DFT results

EAM (force field) run on PdPtMg2 in Fm-3m, #225, uniaxial strain ∥ [111]: +1%, transverse dimensions constant finished: strain energy Es = 1.293 meV atom⁻¹, longitudinal stress in uniaxial tension (+) or compression (−) = 2.293 GPa
rigid-ion Morse (force field) run on SnGeO4 in Cmmm, #65, +1.5% biaxial (001) strain at constant perpendicular cell length finished: strain energy Es = 8.176 meV atom⁻¹, average in-plane stress (tensile positive) = 7.885 GPa
PET-OMat-S+D3(BJ) (machine-learned potential) run on Pb2CaI6 in P3m1, -0.75% biaxial strain in the (0001) plane finished: strain energy Es = 0.400 meV atom⁻¹, average in-plane stress (tensile positive) = -0.214 GPa
GGA-PBE run on SnHfCd4O8 in P2/m, #10, (010) in-plane biaxial strain of -1% finished: strain energy Es = 2.289 meV atom⁻¹, average in-plane stress (tensile positive) = -2.553 GPa
GGA-PBE run on Ga5AsSb4 in Imm2, +0.75% uniaxial strain along [100] finished: strain energy Es = 0.327 meV atom⁻¹, longitudinal stress in uniaxial tension (+) or compression (−) = 0.523 GPa
bond-order (force field) run on wurtzite CdTe in P63mc, -1.5% uniaxial strain along [0001] finished: strain energy Es = 1.233 meV atom⁻¹, longitudinal stress in uniaxial tension (+) or compression (−) = -0.746 GPa
GGA-PBEsol run on Cu2ZnZrS4 in I-42m, -0.75% uniaxial strain along [001] finished: strain energy Es = 0.144 meV atom⁻¹, longitudinal stress in uniaxial tension (+) or compression (−) = -0.284 GPa
SevenNet-0 (machine-learned potential) run on CdAuP3 in C2/m, -1% biaxial strain in the (010) plane finished: strain energy Es = 0.766 meV atom⁻¹, average in-plane stress (tensile positive) = -0.614 GPa